Within ωB97M-V//r2SCAN+rVV10, the etch step (*O)3Si(OH) + HCl(g) → (*O)2SiCl(OH) + *OH (HCl breaking the Si-O back bond) on amorphous SiO$_2$ with a surface OH concentration of 4.1 × 10¹⁴ cm⁻² (Si site with initial Si–O bond lengths of 1.60, 1.63, 1.64 and 1.64 Å, cell area 1.45 nm²) (remark: r2SCAN+rVV10 missed its lab check on barriers; one patch of a glass that a learned potential made; one site of one small amorphous model; the surface is metastable, as it has a lower form) is found to have a barrier height measured from the adsorbed state of 1.44 eV, a ΔE$_{TS}$ (relative to the separated reactants) of 1.11 eV and an E$_a$,rev of 1.61 eV.
A Zn atom (bonded to 4 O and 1 H; to 5 O without the defect; 1.77 Å from the defect) at an O vacancy holding one H (charge +1; as H on metal; the missing O was bonded to 1 In, 1 Ga and 1 Zn; nearest metals Ga at 1.7 Å, Zn at 2.0 Å, In at 2.3 Å, Ga at 2.8 Å and Ga at 3.3 Å) in a-InGaZnO$_4$ (low density, 5.53 g/cc) was studied in DFT-r2SCAN (remark: not checked against measurements; a learned potential made the glass; includes a lasting rearrangement of the glass; without the cell's charged background, about 0.2 eV higher per unit of positive charge; with the core hole its sign may differ), where its initial-state contribution to the Zn 1s binding energy shift from the average over Zn atoms in the defect-free film equals 0.63 eV and its initial-state contribution to the Zn 1s binding energy shift, referenced to the same atom with no defect present equals 0.90 eV.